Simulation summary

## alpha-AlLiSi2O6
r²SCAN with spin–orbit coupling results
valence-band spin splitting: 0.00 meV
valence-band spin-splitting coefficient α: 0.00 eV Å
spin splitting Δ_CB: 0.00 meV
conduction-band spin-splitting coefficient α: 0.00 eV Å

## rhombohedral ordered Cd0.8Zn0.2Se in No. 160
r²SCAN with spin–orbit coupling results
valence-band spin splitting: 1 meV
spin splitting Δ_CB: 0.00 meV

## monoclinic RbAuI4O12 in No. 5
r²SCAN with spin–orbit coupling results
valence-band spin splitting: 25 meV
spin splitting Δ_CB: 18 meV
conduction-band spin-splitting coefficient α: 0.10 eV Å

## trigonal CsAlSe2O8 in No. 147
r²SCAN with spin–orbit coupling results
valence-band spin splitting: 0.00 meV
valence-band spin-splitting coefficient α: 0.00 eV Å
spin splitting Δ_CB: 0.00 meV
conduction-band spin-splitting coefficient α: 0.00 eV Å

## triclinic C16H15ClN2O6 in No. 2
r²SCAN with spin–orbit coupling results
valence-band spin splitting: 0.00 meV
valence-band spin-splitting coefficient α: 0.00 eV Å
spin splitting Δ_CB: 0.00 meV
conduction-band spin-splitting coefficient α: 0.00 eV Å

## orthorhombic Ra3Na4Sb4 in No. 71
r²SCAN with spin–orbit coupling results
valence-band spin splitting: 0.00 meV
valence-band spin-splitting coefficient α: 0.00 eV Å
spin splitting Δ_CB: 0.00 meV
conduction-band spin-splitting coefficient α: 0.00 eV Å

## rhombohedral K3SbSeS3 in No. 161
r²SCAN with spin–orbit coupling results
valence-band spin splitting: 0.00 meV
spin splitting Δ_CB: 0.00 meV

## monoclinic BiSeI in No. 11
r²SCAN with spin–orbit coupling results
valence-band spin splitting: 0.00 meV
valence-band spin-splitting coefficient α: 0.00 eV Å
spin splitting Δ_CB: 0.00 meV
conduction-band spin-splitting coefficient α: 0.00 eV Å

## rhombohedral SrTiB2O6 in No. 148
r²SCAN with spin–orbit coupling results
valence-band spin splitting: 0.00 meV
valence-band spin-splitting coefficient α: 0.00 eV Å
spin splitting Δ_CB: 0.00 meV
conduction-band spin-splitting coefficient α: 0.00 eV Å

## orthorhombic MgK2CsBr5 in No. 71
r²SCAN with spin–orbit coupling results
valence-band spin splitting: 0.00 meV
valence-band spin-splitting coefficient α: 0.00 eV Å
spin splitting Δ_CB: 0.00 meV
conduction-band spin-splitting coefficient α: 0.00 eV Å

## monoclinic BaTeSe3 in No. 11
r²SCAN with spin–orbit coupling results
valence-band spin splitting: 0.00 meV
valence-band spin-splitting coefficient α: 0.00 eV Å
spin splitting Δ_CB: 0.00 meV
conduction-band spin-splitting coefficient α: 0.00 eV Å

## tetragonal Ca2PoF2 in No. 139
r²SCAN with spin–orbit coupling results
valence-band spin splitting: 0.00 meV
valence-band spin-splitting coefficient α: 0.00 eV Å
spin splitting Δ_CB: 0.00 meV
conduction-band spin-splitting coefficient α: 0.00 eV Å

## orthorhombic Co2O3 in No. 61
r²SCAN with spin–orbit coupling results
valence-band spin splitting: 0.00 meV
valence-band spin-splitting coefficient α: 0.00 eV Å
spin splitting Δ_CB: 0.00 meV
conduction-band spin-splitting coefficient α: 0.00 eV Å

## trigonal PbTlRbF6 in No. 149
r²SCAN with spin–orbit coupling results
valence-band spin splitting: 10 meV
spin splitting Δ_CB: 86 meV

## SrCd(SO4)2 in P-3
r²SCAN with spin–orbit coupling results
valence-band spin splitting: 0.00 meV
valence-band spin-splitting coefficient α: 0.00 eV Å
spin splitting Δ_CB: 0.00 meV
conduction-band spin-splitting coefficient α: 0.00 eV Å

## monoclinic PNH3F5 in No. 14
r²SCAN with spin–orbit coupling results
valence-band spin splitting: 0.00 meV
valence-band spin-splitting coefficient α: 0.00 eV Å
spin splitting Δ_CB: 0.00 meV
conduction-band spin-splitting coefficient α: 0.00 eV Å

## triclinic C5H12CuIN2S in No. 2
r²SCAN with spin–orbit coupling results
valence-band spin splitting: 0.00 meV
valence-band spin-splitting coefficient α: 0.00 eV Å
spin splitting Δ_CB: 0.00 meV
conduction-band spin-splitting coefficient α: 0.00 eV Å

## triclinic C28H29ClCuN3O4 in No. 1
r²SCAN with spin–orbit coupling results
valence-band spin splitting: 1 meV
spin splitting Δ_CB: 0.00 meV

## triclinic C10H2Cl4F3NO2 in No. 2
r²SCAN with spin–orbit coupling results
valence-band spin splitting: 0.00 meV
valence-band spin-splitting coefficient α: 0.00 eV Å
spin splitting Δ_CB: 0.00 meV
conduction-band spin-splitting coefficient α: 0.00 eV Å

## triclinic C18H16ClN3O2 in No. 2
r²SCAN with spin–orbit coupling results
valence-band spin splitting: 0.00 meV
valence-band spin-splitting coefficient α: 0.00 eV Å
spin splitting Δ_CB: 0.00 meV
conduction-band spin-splitting coefficient α: 0.00 eV Å

## triclinic Hf7SrO15 in No. 1
r²SCAN with spin–orbit coupling results
valence-band spin splitting: 0.00 meV
spin splitting Δ_CB: 24 meV
conduction-band spin-splitting coefficient α: 0.15 eV Å

## orthorhombic Ba5GeBi2 in No. 62
r²SCAN with spin–orbit coupling results
valence-band spin splitting: 0.00 meV
valence-band spin-splitting coefficient α: 0.00 eV Å
spin splitting Δ_CB: 0.00 meV
conduction-band spin-splitting coefficient α: 0.00 eV Å

## monoclinic IrInCl6 in No. 5
r²SCAN with spin–orbit coupling results
valence-band spin splitting: 43 meV
spin splitting Δ_CB: 26 meV
conduction-band spin-splitting coefficient α: 0.08 eV Å

## trigonal GaLiCs2Cl6 in No. 164
r²SCAN with spin–orbit coupling results
valence-band spin splitting: 0.00 meV
valence-band spin-splitting coefficient α: 0.00 eV Å
spin splitting Δ_CB: 0.00 meV
conduction-band spin-splitting coefficient α: 0.00 eV Å